Computed values

* SnGe11Si2 (R3m): HSE06 hybrid DFT theoretical band gap 0.4 eV
* MnRu2Zn (R-3m): PBEsol+DMFT theoretical band gap 0.0 eV
* MgScNO (Pbcm), pressurized to 6 GPa: r2SCAN meta-GGA theoretical band gap 1.9 eV
* C14N2H6SeS (P1): r2SCAN+D3(BJ) theoretical band gap 1.6 eV
* Mn2CrGeS6 (R3), +4.5% uniaxial strain along [0001]: HISS theoretical band gap 0.0 eV
* 6H-Ba4Ta2O9 (P6_3/m), -1.2% axial strain in the [1-100] direction: HSE06 hybrid DFT theoretical band gap 5.6 eV
* CSe2 (carbon diselenide) (P4_2/mnm), initial structure: P42/mnm: optB88-vdW theoretical band gap 2.2 eV
* Ge6Si3C (R3m), +1.2% (0001) biaxial strain: vdW-DF theoretical band gap 0.0 eV
* Sr2HgPAs (Cmc2_1): LC-ωPBE theoretical band gap 5.2 eV
* MgCuF6 (C2/m): GGA-PBEsol theoretical band gap 0.0 eV
* W2Mn3Au (P63/mmc): GGA-PBEsol theoretical band gap 0.0 eV
* GeBiSbTe4, 2D slab, +1.2% in-plane biaxial strain: HSEsol theoretical band gap 0.4 eV
* alpha-tetrathiafulvalene (C6H4S4): HSE06+D3(BJ) theoretical band gap 2.2 eV
* famatinite-type Cu3AsSe4, shear strain of +3.6% between the [100] and [001] directions: AM05 theoretical band gap 0.0 eV [experiment: unstrained Cu3AsSe4 (I-42m): band gap 0.88 eV (298 K)]
* Li2PbSnS2Se2 (P2), biaxially strained by +1.5% in the (001) plane, cell otherwise fixed: HSE06 hybrid DFT theoretical band gap 2.7 eV
* Mg2Sc2O5 (P63/mmc), -1.5% uniaxial strain along [1-100]: HSE06 hybrid DFT theoretical band gap 4.5 eV